First-principles data

The etch step *AlF2 + *F → AlF3(g) (the Al is an adatom, and takes F from the terrace) on F-covered Al(111) (3.6 F atoms per nm² on the terrace) (in-plane supercell area: 1.10 nm2) was studied in transition-state theory on r²SCAN+rVV10 (remark: not checked against measurements; a higher saddle may lie on the way; the products lie above the transition state), where its log10 k for crossing the barrier at 25 °C (k in s⁻¹) equals 9.9, its log10 k for crossing the barrier at 250 °C (k in s⁻¹) equals 11.4 and its log10 k for crossing the barrier at 600 °C (k in s⁻¹) equals 12.1. The reaction Cl* + H* → HCl(g) (recombinative desorption) at the two atoms of one dimer (Si-Cl and Si-H) on H-terminated Si(001)-(2×1) apart from the reaction site, with one As atom in the nearest equivalent top-layer site not bonded to the reaction site (As left uncapped by H, simulation cell 2.36 nm² in area) was studied in transition-state theory on rev-vdW-DF2//r²SCAN+rVV10 (remark: r2SCAN+rVV10 missed its lab check on barriers; the products lie above the transition state; the saddle may be that of another motion), where its log10 k (k in s⁻¹) at 400 °C equals -4.4, its log10 k (k in s⁻¹) at 600 °C equals 0.0, its log10 k (k in s⁻¹) at 800 °C equals 2.8 and its log10 k (k in s⁻¹) at 1000 °C equals 4.7. Within transition-state theory on HSE06-D3(BJ)//r²SCAN+rVV10, the reaction O-H* + Si2Cl6 → O-Si(SiCl3)Cl2* + HCl (first ligand exchange; SiCl3 = trichlorosilyl) on OH-terminated β-Ga2O3(010) with 5.8 terminal OH/nm² plus 5.8 bridging OH/nm² (1.37 nm² simulation cell) (remark: r2SCAN+rVV10 missed its lab check on barriers; a lower path may exist) is found to have a log10(k/s⁻¹) from the adsorbed state at 100 °C of 11.3, a log10(k/s⁻¹) from the adsorbed state at 200 °C of 11.6, a log10(k/s⁻¹) from the adsorbed state at 300 °C of 11.7 and a log10(k/s⁻¹) from the adsorbed state at 400 °C of 11.9. Within transition-state theory on RPBE//r²SCAN+rVV10, the etch step *Cu + *Cl → CuCl(g) (the Cu is an adatom, and takes Cl from the terrace) on Cu(100) with 1.0 Cl per nm² on its terrace (1.01 nm² cell) (remark: not checked against measurements; a higher saddle may lie on the way; the products lie above the transition state) is found to have a log10 k for crossing the barrier at 25 °C (k in s⁻¹) of 9.6, a log10 k for crossing the barrier at 250 °C (k in s⁻¹) of 11.0 and a log10 k for crossing the barrier at 600 °C (k in s⁻¹) of 11.7. The reaction O-AlMe(OiPr)* + H2O + H2O → O-Al(OH)(OiPr)* + CH4 + H2O (co-reactant's ligand exchange; following O-H* + AlMe2(OiPr) → O-AlMe(OiPr)* + CH4; the grafted Al is bonded to one O and one OH of the surface) on α-cristobalite SiO2(101) with single silanols (one OH per surface Si) at 4.9 per nm² (1.63 nm² simulation cell) was studied in transition-state theory on r²SCAN+rVV10 (remark: this method missed its lab check on barriers), where its log10(k/s⁻¹) from the adsorbed state at 100 °C equals -1.4, its log10(k/s⁻¹) from the adsorbed state at 200 °C equals 1.5, its log10(k/s⁻¹) from the adsorbed state at 300 °C equals 3.3 and its log10(k/s⁻¹) from the adsorbed state at 400 °C equals 4.6. Within transition-state theory on HSE06-D3(BJ)//r²SCAN+rVV10, the reaction O-H* + O-TiCl3* → (O)2TiCl2* + HCl (later ligand exchange; following O-H* + TiCl4 → O-TiCl3* + HCl; the grafted Ti is bonded to one O and one OH of the surface) on hydroxylated anatase TiO2(001), with 4.7 terminal OH per nm² (1.28 nm² cell) (remark: r2SCAN+rVV10 missed its lab check on barriers) is found to have a log10 k (k in s⁻¹) at 100 °C of 8.4, a log10 k (k in s⁻¹) at 200 °C of 9.4, a log10 k (k in s⁻¹) at 300 °C of 10.0 and a log10 k (k in s⁻¹) at 400 °C of 10.4. The etch step *IrBr2 + *Br → IrBr3(g) (the Ir is an adatom, and takes Br from the terrace) on Br-covered Ir(111) (1.0 Br atoms per nm² on the terrace) (in-plane supercell area: 1.02 nm2) was studied in transition-state theory on r²SCAN+rVV10 (remark: not checked against measurements; a higher saddle may lie on the way; the products lie above the transition state), where its log10 k for crossing the barrier at 25 °C (k in s⁻¹) equals 6.9, its log10 k for crossing the barrier at 250 °C (k in s⁻¹) equals 9.5 and its log10 k for crossing the barrier at 600 °C (k in s⁻¹) equals 10.8. Within transition-state theory on r²SCAN+rVV10, the reaction N-H* + MgCp2 → N-Mg(C5H5)* + CpH (first ligand exchange) on AlN(10-10) with NH2 on every surface Al and H on every surface N, one per atom (0.93 nm² simulation cell) (remark: this method missed its lab check on barriers; a higher saddle may lie on the way; the products lie above the transition state) is found to have a log10(k/s⁻¹) from the adsorbed state at 100 °C of 0.7, a log10(k/s⁻¹) from the adsorbed state at 200 °C of 3.3, a log10(k/s⁻¹) from the adsorbed state at 300 °C of 5.0 and a log10(k/s⁻¹) from the adsorbed state at 400 °C of 6.2. The ligand transfer F* + AlH(CH3)2 → H* + AlF(CH3)2, which hands H to a top Zn atom (originally bonded to 4 F and 1 O) on fluorinated wurtzite ZnO(10-10), with 11.9 F per nm² (1.34 nm² cell) was studied in transition-state theory on RPBE//r²SCAN+rVV10 (remark: r2SCAN+rVV10 missed its lab check on barriers; a lower path may exist; the products lie above the transition state; the surface is metastable, as it has a lower form), where its log10(k/s⁻¹) from the adsorbed state at 150 °C equals 9.4, its log10(k/s⁻¹) from the adsorbed state at 250 °C equals 10.2 and its log10(k/s⁻¹) from the adsorbed state at 350 °C equals 10.7. Within transition-state theory on ωB97M-V//r²SCAN+rVV10, the reaction Si-H* + HfCl4 → Si-HfCl3* + HCl (ligand exchange on a hydrogen-ended surface) on Si(100)-(2×1), with one H on each dimer atom (1.18 nm² cell) (remark: not checked against measurements; the products lie above the transition state) is found to have a log10(k/s⁻¹) from the adsorbed state at 300 °C of -2.8 and a log10(k/s⁻¹) from the adsorbed state at 400 °C of -0.4. Within transition-state theory on r²SCAN+rVV10, the reaction WF5* → WF4* + F* (further dissociation; following WF6 → WF5* + F*; the grafted W is bonded to four W of the surface) on pristine W(110) surface (1.13 nm² simulation cell) (remark: not checked against measurements) is found to have a log10 k (k in s⁻¹) at 100 °C of 8.6, a log10 k (k in s⁻¹) at 200 °C of 9.3, a log10 k (k in s⁻¹) at 300 °C of 9.8 and a log10 k (k in s⁻¹) at 400 °C of 10.2. Within transition-state theory on RPBE//r²SCAN+rVV10, the etch step *Ga + *OH + HF(g) + HF(g) → *Ga-F + HF(g) + H2O(g) (HF turning OH into H2O, with a second HF as the proton's relay) on GaN(10-10) surface with one OH on every surface Ga atom and one H on every surface N atom (lateral cell size: 0.99 nm²) (remark: not checked against measurements; a higher saddle may lie on the way; the products lie above the transition state; the saddle covers only a later part of the step) is found to have a log₁₀ k at 25 °C (barrier crossing from the start of the path, k in s⁻¹) of 7.0, a log₁₀ k at 250 °C (barrier crossing from the start of the path, k in s⁻¹) of 9.2 and a log₁₀ k at 600 °C (barrier crossing from the start of the path, k in s⁻¹) of 10.3. Within transition-state theory on r²SCAN+rVV10, the etch step HBr(g) → Br (on 1 Si) + H (on 1 N) (HBr splitting its H-Br bond, starting over Si and N) on clean β-Si3N4(10-10) surface (lateral cell size: 1.32 nm²) (remark: not checked against measurements) is found to have a log10(k/s⁻¹) for barrier crossing from the adsorbed state at 25 °C of 8.7, a log10(k/s⁻¹) for barrier crossing from the adsorbed state at 250 °C of 10.3 and a log10(k/s⁻¹) for barrier crossing from the adsorbed state at 600 °C of 11.1. Within transition-state theory on HSE06-D3(BJ)//r²SCAN+rVV10, the ligand transfer F* + Hhfac → hfac* + HF, which hands hfac to a top Hf atom (originally bonded to 6 F) on HfF4(100) facet (in-plane supercell area: 1.52 nm2) (remark: r2SCAN+rVV10 missed its lab check on barriers; the products lie above the transition state) is found to have a log10(k/s⁻¹) from the adsorbed state at 150 °C of 6.3, a log10(k/s⁻¹) from the adsorbed state at 250 °C of 7.5 and a log10(k/s⁻¹) from the adsorbed state at 350 °C of 8.4. The etch step *ReBr + *Br → ReBr2(g) (the Re is an adatom, and takes Br from the terrace) on Br-covered Re(0001) (1.0 Br atoms per nm² on the terrace) (in-plane supercell area: 1.05 nm2) was studied in transition-state theory on RPBE//r²SCAN+rVV10 (remark: not checked against measurements; a higher saddle may lie on the way; the products lie above the transition state), where its log10 k for crossing the barrier at 25 °C (k in s⁻¹) equals -2.7, its log10 k for crossing the barrier at 250 °C (k in s⁻¹) equals 3.9 and its log10 k for crossing the barrier at 600 °C (k in s⁻¹) equals 7.5. Within transition-state theory on rev-vdW-DF2//r²SCAN+rVV10, the reaction Be (adatom) + Al (top layer) → Be (top layer) + Al (adatom) (an adatom's exchange into the top layer) on bare AlN(11-20) surface (1.07 nm² simulation cell) (remark: not checked against measurements) is found to have a log10 k (k in s⁻¹) at 1100 °C of 9.1, a log10 k (k in s⁻¹) at 1350 °C of 9.7 and a log10 k (k in s⁻¹) at 1600 °C of 10.2. Within transition-state theory on HSE06-D3(BJ)//r²SCAN+rVV10 with a CCSD(T) cluster correction, the reaction SnH3* + H* → SnH2* + H2(g) (elimination from an adsorbed fragment; the group's H leaves with the other site's H) at the two atoms of one dimer (Ge-SnH3 and Ge-H) on (001)-oriented Si with an otherwise H-saturated 2×1 surface reconstruction (computational cell spanning 2.36 nm^2) (remark: not checked against measurements) is found to have a log₁₀ k at 400 °C (barrier crossing, k in s⁻¹) of -0.2, a log₁₀ k at 600 °C (barrier crossing, k in s⁻¹) of 3.0, a log₁₀ k at 800 °C (barrier crossing, k in s⁻¹) of 5.1 and a log₁₀ k at 1000 °C (barrier crossing, k in s⁻¹) of 6.5. Within transition-state theory on HSE06-D3(BJ)//r²SCAN+rVV10, the reaction SiH4(g) → SiH3* + H* (dissociative adsorption; SiH3 goes to the C atom and H to the Si atom) at the two atoms of one dimer (bare Si and bare C) on clean Si(001)-2×1 (2.36 nm² cell) (remark: r2SCAN+rVV10 missed its lab check on barriers) is found to have a log10(k/s⁻¹) from the adsorbed state at 1000 °C of 11.5. Within transition-state theory on RPBE//r²SCAN+rVV10, the reaction Al (adatom) + In (top layer) → Al (top layer) + In (adatom) (an adatom's exchange into the top layer) on bare InAs(110) surface (1.57 nm² simulation cell) (remark: not checked against measurements; its electronic state is in doubt) is found to have a log10 k (k in s⁻¹) at 400 °C of 8.3, a log10 k (k in s⁻¹) at 550 °C of 9.1 and a log10 k (k in s⁻¹) at 700 °C of 9.6. The reaction H* + H* → H2(g) (recombinative desorption) at the two atoms of one dimer (Si-H and Sn-H) on otherwise bare Si(001)-(2×1) (2.36 nm² simulation cell) was studied in transition-state theory on RPBE//r²SCAN+rVV10 (remark: r2SCAN+rVV10 missed its lab check on barriers; the surface rearranged as it relaxed), where its log10 k (k in s⁻¹) at 400 °C equals 3.3, its log10 k (k in s⁻¹) at 600 °C equals 5.7, its log10 k (k in s⁻¹) at 800 °C equals 7.1 and its log10 k (k in s⁻¹) at 1000 °C equals 8.2. Within transition-state theory on RPBE//r²SCAN+rVV10, the reaction TaCl5 → TaCl4* + Cl* (dissociative adsorption) on pristine Ru(0001) surface (1.01 nm² simulation cell) (remark: r2SCAN+rVV10 missed its lab check on barriers) is found to have a log10(k/s⁻¹) from the adsorbed state at 100 °C of 10.7, a log10(k/s⁻¹) from the adsorbed state at 200 °C of 11.0, a log10(k/s⁻¹) from the adsorbed state at 300 °C of 11.3 and a log10(k/s⁻¹) from the adsorbed state at 400 °C of 11.5. The reaction C-H* + HfCl4 → C-HfCl3* + HCl (ligand exchange on a hydrogen-ended surface) on diamond(111), with one H on each top C atom (0.88 nm² simulation cell) was studied in transition-state theory on r²SCAN+rVV10 (remark: not checked against measurements), where its log10(k/s⁻¹) from the adsorbed state at 300 °C equals -19.1 and its log10(k/s⁻¹) from the adsorbed state at 400 °C equals -14.4. Within transition-state theory on RPBE//r²SCAN+rVV10, the reaction O-Zr(C5H5)(NMe2)2* → O-Zr(C5H5)(NMeCH2)* + HNMe2 (hydrogen transfer between ligands; following O-H* + ZrCp(NMe2)3 → O-Zr(C5H5)(NMe2)2* + HNMe2; the grafted Zr is bonded to two O of the surface) on hydroxylated m-ZrO2(-111) with 4.5 bridging OH groups per nm² (1.33 nm² simulation cell) (remark: not checked against measurements; the products lie above the transition state) is found to have a log10 k (k in s⁻¹) at 100 °C of -11.9, a log10 k (k in s⁻¹) at 200 °C of -6.7, a log10 k (k in s⁻¹) at 300 °C of -3.2 and a log10 k (k in s⁻¹) at 400 °C of -0.8. The reaction HfCl4 → HfCl3* + Cl* (dissociative adsorption) on uncovered monoclinic HfO2(-111) (1.31 nm² simulation cell) was studied in transition-state theory on ωB97M-V//r²SCAN+rVV10 (remark: r2SCAN+rVV10 missed its lab check on barriers; a lower path may exist), where its log10(k/s⁻¹) from the adsorbed state at 100 °C equals 1.0, its log10(k/s⁻¹) from the adsorbed state at 200 °C equals 3.4, its log10(k/s⁻¹) from the adsorbed state at 300 °C equals 5.0 and its log10(k/s⁻¹) from the adsorbed state at 400 °C equals 6.1.